Computed values

RPBE predicts that a gold-vacancy complex in 3C-silver (at the lowest point of the migration energy curve) (remark: a rival form or path lies close; the same calculation in PBEsol missed its lab check) has a lowest principal value of the elastic dipole (positive if it expands the crystal) of -2.7 eV, a middle principal value of the elastic dipole (positive if it expands the crystal) of -2.6 eV and a highest principal value of the elastic dipole (positive if it expands the crystal) of -2.2 eV.

r2SCAN+rVV10 predicts that the 180° domain wall on (21-30) in wurtzite SiC (an IDB* with a kink every 2½ cells, whose step moves those kinks, at -4% biaxial strain across the polar axis) has a mean bond length of Si (inside a domain) of 1.840 Å, a mean bond length of Si (at the wall) of 1.827 Å and a mean bond length of Si (at the moving wall's transition state) of 1.823 Å.

HSE06 on r2SCAN+rVV10 geometries gives polar orthorhombic (Pca21) Hf0.5Zr0.5O2 with Y on 6.25% of the cation sites and compensating vacancies on 1.56% of the O sites (clamped to the polar phase's (001) plane at +2% biaxial strain, in its own lowest orientation, one quasi-random Hf15Zr15Y2O63 cell) (remark: not checked against measurements) a computed band gap (counting any defect levels) of 4.95 eV.

r2SCAN+rVV10 predicts that an O atom (in ClMoO2; bonded to Mo) of reacted MoO2Cl2 (split into ClMoO2 (on Ge and Si) and Cl (on Si)) on bare Si0.5Ge0.5(100), with buckled dimers (p(2×2)) (coverage 0.82 per nm²) (remark: one random arrangement of the alloy; other products may be lower) has a bond length O-Mo of 1.67 Å and a height above the adsorbate-free surface's top heavy atom of 1.9 Å.

hybrid DFT (HSE06) gives tin replacing silicon in Si2N2O (disilicon dinitride oxide) (Cmc2_1, No. 36) (spin magnetic moments of 0 and 1 μB in charge states 0 and -1, respectively) (remark: one charge is never the lowest (negative U); such barriers missed their lab check, and real ones can be far lower) a classical capture barrier from the configuration-coordinate curves (electron capture at charge 0) of 0.00 eV, a Marcus capture barrier (electron capture at charge 0) of 0.00 eV and a Marcus capture barrier (hole capture at charge -1) of 1.77 eV.

LAK + Boltzmann transport with a constant mean free path gives B2 AuSc (relaxed using the r2SCAN functional) (remark: not checked against measurements; the lattice has imaginary phonons at 295 K in one or more functionals) a transverse orbital magnetoresistance Δρ/ρ (averaged over three axes, with field times mean free path at 100 T nm) of 0.80 %, a transverse orbital magnetoresistance Δρ/ρ (averaged over three axes, with field times mean free path at 1000 T nm) of 18 %, a longitudinal orbital magnetoresistance Δρ/ρ (averaged over three axes, with field times mean free path at 100 T nm) of 0.18 % and a longitudinal orbital magnetoresistance Δρ/ρ (averaged over three axes, with field times mean free path at 1000 T nm) of 4.1 %.

HSE06 on r2SCAN geometries predicts that an O atom (bonded to 4 In; 3.79 Å from the defect) at an O vacancy holding one H (charge +1; as H on metal; the missing O was bonded to 4 In; nearest metals In at 1.8 Å, In at 2.6 Å, In at 2.6 Å, In at 3.6 Å and In at 3.6 Å) in amorphous In2O3 (remark: such values missed their lab check; a learned potential made the glass; includes a lasting rearrangement of the glass) has a quadrupole coupling C_Q of ¹⁷O of 1.94 MHz.

hybrid DFT (HSE06) predicts that interstitial cobalt in α-beryllium oxide (remark: a lower state may be missing; a further charge may be stable; this method missed its lab check) has a highest stable charge of 3 e and a lowest stable charge of -3 e.

hybrid DFT (HSE06) gives an O vacancy in a stack of amorphous SiO2 between Pt(111) electrodes (8.5 Å from the electrode's outer plane at interface 1, in the amorphous SiO2, at a site bonded to 2 Si, 9.9×10¹³ per cm²) (remark: one site in one model; run without spin) a charge state at the electrode's Fermi level of 0.00 e, a number of Bader electrons that the electrode gains from the defect of -0.01 and a shortest distance across the vacancy, Si-Si of 2.40 Å.

r2SCAN+rVV10 gives the reaction O-H* + MoF6 → O-MoF5* + HF at a full inhibitor layer of ethanol (bound by EtOH + OH* → C2H5O* + H2O; 3.4 per nm²), less one molecule per cell, on a-SiO2 (4.1 OH/nm²) (supercell area of 1.45 nm²) (remark: one patch of a glass that a learned potential made; the slab has a lower form) a reacting H-F distance at the transition state of 1.29 Å, a reacting Mo-O distance at the transition state of 2.01 Å, a reacting O-H distance at the transition state (shortest of 3) of 1.03 Å, a reacting O-H distance at the transition state (longest of 3) of 1.46 Å and a reacting Mo-F distance at the transition state of 2.08 Å.

B2GP-PLYP-D3(BJ)//ωB97X-D3(BJ) predicts that gaseous SiMe3(SMe) (name: (methanethiolato)trimethylsilane) (remark: not checked against measurements) has a vertical ionization energy of 8.61 eV and an adiabatic ionization energy of 8.30 eV.

ωB97M-V//ωB97X-D3(BJ) predicts that the gas-phase dissociation SnF4(NHMe2)⁻ → SnF3(NHMe2)⁻ (as loosely held pieces) + F (remark: not checked against measurements) has a dissociation energy at 0 K of 2.88 eV.

r2SCAN+rVV10 predicts that a free-standing (010) film of 6 cation layers cut from polar orthorhombic (Pca21) Hf0.5Zr0.5O2 (polar axis c, Hf and Zr in alternate planes, with 1 × (O replaced by NH) on each face per 27 Å² cell) (remark: not checked against measurements; sensitive to the arrangement of H) has a mean bond length in cation layer 1 (counted from the face with the higher vacuum level) of 2.105 Å, a mean bond length in cation layer 2 (counted from the face with the higher vacuum level) of 2.119 Å, a mean bond length in cation layer 3 (counted from the face with the higher vacuum level) of 2.138 Å, a mean bond length in cation layer 4 (counted from the face with the higher vacuum level) of 2.138 Å, a mean bond length in cation layer 5 (counted from the face with the higher vacuum level) of 2.111 Å and a mean bond length in cation layer 6 (counted from the face with the higher vacuum level) of 2.098 Å.

scalar-relativistic LDA predicts that the Kr–Hf pair (neutral atoms, isolated) (lowest-energy spin-unrestricted solution found) (remark: unlike r2SCAN's) has a net number of unpaired spins (1.1 Å apart) of 0.00, a net number of unpaired spins (1.2 Å apart) of 2, a net number of unpaired spins (1.3 Å apart) of 2, a net number of unpaired spins (1.4 Å apart) of 2, a net number of unpaired spins (1.5 Å apart) of 2 and a net number of unpaired spins (1.6 Å apart) of 2.

CCSD(T)//ωB97X-D3(BJ) predicts that the F⁻ + WH2⁺ (rearranged) ion-pair channel of gas-phase WH2F under electron impact (remark: not checked against measurements) has a thermochemical threshold energy at 0 K of 10.64 eV.

DD-PBE0 gives oxygen vacancy in amorphous In–Ga–Zn–O (In:Ga:Zn = 2:1:3) (162-atom cell, configuration 1) (remark: a learned potential made the glass; not checked against measurements) a transition level below conduction band (+2/0, between each charge's most stable site) of -0.32 eV.

CCSD(T)//ωB97X-D3(BJ) predicts that the dissociation of an isolated CF3CH2CH3 molecule into CH3CH2CF2 and F⁻ upon capture of a free electron (parent molecule: 1,1,1-trifluoropropane) (remark: not checked against measurements) has a thermochemical threshold energy at 0 K of 2.12 eV.

HSE06 ΔSCF on r2SCAN+rVV10 geometries predicts that a surface Al atom (bonded to 4 N, and to In of the adsorbate; 1.0 Å below the adsorbate-free surface's top heavy atom) beside intact adsorbed InMe3 on bare AlN(10-10) (coverage 1.08 per nm²) (remark: its lab check passed, but had no case like this; partly dissociated, with a bond stretched by over 18%; its calibration, in a metal, may not carry over; at best metastable, as a reacted form is lower) has a core-level Al 2p3/2 binding energy (from the vacuum level of the adsorbate-free surface, calibrated to one measured line) of 77.49 eV.

ωB97M-V//ωB97X-D3(BJ) predicts that gaseous OsO2F (name: fluorodioxoosmium) (remark: spin-contaminated) has a change in the cation's energy on relaxing from the neutral's geometry of -0.37 eV.

RPBE at r2SCAN's lattice gives a complex of an oxygen interstitial and silicon replacing hafnium in monoclinic hafnia (P2_1/c, No. 14) (charge -2, at a 3-fold site of O, C1 symmetry, local vibrational mode: the 2nd highest of 3) (remark: its lab check passed, but had no case like this) a harmonic wavenumber of 881 cm-1.

r2SCAN+rVV10 gives a single Mo atom adsorbed on Ru(0001) (remark: this method missed its lab check on metal adatoms) an adsorption energy from the free atom (negative if bound) of -5.057 eV.

HSE06//r2SCAN+rVV10 predicts that β-Si3N4(0001) with 6.0 NH2 and 6.0 NH per nm², after replacing 6.0 NH2 per nm² by F (cell area 1.50 nm²) has a shift of the vacuum level from the unmodified surface (against the potential deep in the slab) of 2.11 eV.

hybrid DFT (HSE06) gives a regular Si-Ge bond near the interface of SiO2 on Ge(001) (0.2 Å into the amorphous SiO2 from interface 2, total charge 0, reaction: Si-Ge + H2 → Si-H + H-Ge) (remark: one path at one site in one model; the reactants have a lower arrangement; not checked against measurements) a forward barrier of 2.14 eV and a reaction energy (final less initial state) of 0.83 eV.

transition-state theory on CCSD(T)//PBE0-D3(BJ) predicts that the gas-phase reaction ZrI4 + H2S → ZrI3(SH) + HI (remark: not checked against measurements; the barrier from the reactants' complex may be much higher) has a log10 of the rate per molecule in s⁻¹ under 100 Pa of the co-reactant (200 °C) of -4.5, a log10 of the rate per molecule in s⁻¹ under 100 Pa of the co-reactant (300 °C) of -3.1 and a log10 of the rate per molecule in s⁻¹ under 100 Pa of the co-reactant (400 °C) of -2.1.

B2GP-PLYP-D3(BJ)//ωB97X-D3(BJ) predicts that the H-loss channel forming InF2⁻ in DEA to gaseous InHF2 (remark: not checked against measurements) has a thermochemical threshold energy at 0 K of -0.39 eV.

r2SCAN + Landauer transport predicts that the hydrogen-containing Σ = 7 (321)[-111] symmetrical tilt boundary in face-centred cubic Rh (interstitially segregated, 3.7 solute atoms per square nanometre) (remark: this method missed its lab check on pure metals' clean boundaries; may not be converged) has a specific resistance added to the clean boundary's of -0.013 fΩ m², a specific resistance of 0.490 fΩ m², a mean electron reflection probability of 53.1 % and a Landauer conductance per area of 1.084 ×10¹⁵ S/m².

DFT (PBEsol) gives polar orthorhombic (Pca21) ZrO2 ((001) film, biaxial strain ε = -3%, uniform switching, tetragonal pathway) (remark: not checked against measurements) a switching barrier of 44.8 meV per formula unit and a spontaneous polarization (half the charge switched along c) of 64.4 μC/cm².

HSE06 on r2SCAN+rVV10 geometries predicts that P42/nmc tetragonal Hf0.5Zr0.5O2, Sm on 6.25% of cation sites, compensating O vacancies on 1.56% of O sites (cell and ions relaxed to zero stress, single Hf15Zr15Sm2O63 SQS cell) (remark: the same calculation in r2SCAN+rVV10 missed its lab check; the tetragonal cell is distorted, and is tetragonal only on average) has an energy relative to the polar Pca21 phase of 16.3 meV per formula unit.

a collision-limit estimate on r2SCAN-D4//PBE0-D3(BJ) predicts that the gas-phase reaction Ta(iPr)Cl4 → TaCl4 + iPr (remark: not checked against measurements) has a log10 of an upper bound on the high-pressure rate constant in s⁻¹ (200 °C) of -0.6, a log10 of an upper bound on the high-pressure rate constant in s⁻¹ (300 °C) of 2.9 and a log10 of an upper bound on the high-pressure rate constant in s⁻¹ (400 °C) of 5.3.

harmonic transition-state theory on optB88-vdW//rev-vdW-DF2 gives HI(a) → H(a) + I(a) on the (110) face of molybdenum precovered with iodine at 6.2 atoms/nm² (A = 1.12 nm²) (remark: the same calculation in rev-vdW-DF2 missed its lab check on clean surfaces' barriers) a log10 of the forward rate constant in s⁻¹ (200 °C) of 12.3, a log10 of the forward rate constant in s⁻¹ (300 °C) of 12.5, a log10 of the forward rate constant in s⁻¹ (400 °C) of 12.6 and a log10 of the backward rate constant in s⁻¹ (300 °C, per site at unit coverages) of -5.0.

DFT (PBEsol) gives interstitial carbon in TiSi2 (titanium disilicide) (Cmcm, No. 63) (remark: not checked against measurements) a formation energy relative to that of C's most stable site (extreme Ti-rich limit, where a native defect costs no energy) of 1.04 eV, a formation energy relative to that of C's most stable site (extreme Si-rich limit, where a native defect costs no energy) of 0.46 eV and a formation energy relative to that of C's most stable site (chemical potentials midway between their two extremes) of 0.41 eV.

PBEsol on rescaled r2SCAN geometries gives a free-standing (010) nanofilm (thickness 1.84 nm) of NiSi (nickel monosilicide) (Pnma, No. 62) (thickness: 11 atomic layers, adsorbate: H (ordered, top side only), coverage: 3.5 atoms/nm²) (remark: this method missed its lab check on elements' work functions) a work function (mean of the top and bottom faces) of 4.80 eV.